## GeTe (germanium telluride), selenium at the tellurium position (Se_Te) in a sheet, 25% Se
HISS+SOC results
remark: doubtful: differences from other cells or methods may come from unequal k-meshes, smearings or other settings
EA: 3.47 eV

## C (carbon) in Fd-3m, (111) slab, 4.1 Å film, hydrogen-capped
HSE06 hybrid DFT results
EA: 0.79 eV

## TeSe5(100) surface in C2, 15.8 Å film
DFT (PBEsol) results
EA: 5.15 eV

## HfS2 (hafnium disulfide) in R-3m, atomically thin sheet, 3 layers
r2SCAN+D3(BJ) results
EA: 5.19 eV

## YCrO4 (yttrium chromate(V)) in I41/amd, (110) slab, 5.0 Å film
r2SCAN meta-GGA results
EA: 5.21 eV

## Pb6S5Te(100) surface in C2/m, 10.4 Å film
DFT (PBEsol) results
EA: 3.42 eV

## CaZn2Bi2 in P-3m1, (10-11) surface, 3.5 Å film
HSE06 hybrid DFT results
EA: 3.38 eV

## RbCdGeAs2 in P-1, (010) surface, 15.6 Å film
HSE06 hybrid DFT results
EA: 2.51 eV

## CrSeBr (chromium selenide bromide), sulfur at the selenium position (S_Se) in a sheet, 1 in 12
HSE06 hybrid DFT results
EA: 5.43 eV

## NiS6F2 in C2/m, atomically thin sheet, 1 layer
DFT-LDA results
remark: not the ground state
EA: 5.42 eV

## antifluorite magnesium germanide(110) surface in Fm-3m, 9.0 Å film
DFT-LDA results
EA: 3.74 eV

## WO2Cl2 (tungsten dichloride dioxide) in Cc, atomically thin sheet, 1 layer
HSE06 hybrid DFT results
EA: 5.68 eV

## LiInS2 in Pna21, (100) surface, 13.8 Å film
DFT (PBEsol) results
EA: 4.24 eV

## AgVF6(100) surface in C2/m, 3.9 Å film
r2SCAN meta-GGA results
EA: 6.57 eV

## ZrSHBr, neutral bromine-site vacancy (V_Br) in a sheet, 48-atom cell
HISS results
remark: doubtful
EA: 5.32 eV

## Pb3SSe2(010) surface in C2/c, 12.8 Å film
DFT (PBEsol) results
EA: 3.76 eV

## KHI2(100) surface in I4/mcm, 3.9 Å film
r2SCAN meta-GGA results
EA: 1.91 eV

## Ga5P3As2(100) surface in C2, 17.5 Å film
DFT-LDA results
EA: 3.83 eV

## LaNbO4 (lanthanum niobate) in I41/a, (101) slab, 4.9 Å film
HSE12s results
EA: 2.01 eV

## SnZnS2, copper at the zinc position (Cu_Zn) in a sheet, 1 in 8
HSE06 hybrid DFT results
remark: doubtful
EA: 5.48 eV

## KTlSe2(101) surface in I4/mcm, 13.2 Å film
HSE06 hybrid DFT results
EA: 3.37 eV

## Bi3AsSe3(010) surface in P21/m, 4.2 Å film
r2SCAN meta-GGA results
EA: 4.28 eV

## PtS2 (platinum disulfide), neutral antisite platinum on the sulfur sublattice (Pt_S) in a sheet, 36-atom cell
HSE12 results
remark: doubtful
EA: 4.14 eV

## GaSF in Pnnm, atomically thin sheet, 3 layers
PBEsol+D3 results
EA: 5.10 eV